Nb2 O3 (C2/c, monoclinic)
functional: r2SCAN
crystal density: 6.87 g/cm3
energy above the convex hull of competing phases: 39 meV atom⁻¹
energy of cohesion: 6.82 eV/atom
DOS at EF: 0.22 per eV per atom

srilankite ZrTi2O6(310) surface
functional: r2SCAN
surface energy per unit area: 1.33 J/m^2

La1 O4 Pd3(110) surface (Pm-3n, cubic)
functional: r2SCAN
surface energy per unit area: 1.39 J/m^2

monoclinic Ni4B3(110) surface, nonmagnetic calculation
functional: r2SCAN
WF: 4.99 eV

Ag18Bi5GaSe18 (P3), no spin
functional: r2SCAN+rVV10
volume per atom: 24.2 Å^3/atom

Cu2 P1 Ti1(116) surface (I4_1/amd, tetragonal)
functional: r2SCAN
WF: 4.51 eV

Ge4 Se1 Sn1 Te4 (R3m, rhombohedral)
functional: HSE06+D3
magnetic moment: 0.00 μB/atom

C2 Hf2 Nb1 (C2/c, monoclinic), ion: Cu, by: interstitial, directions: 1
functional: r2SCAN (on a learned potential's structures, which DFT didn't relax again where its forces were small, with any size correction from that potential's own relaxations)
copper interstitial migration energy along the most favorable pathway: 1.58 eV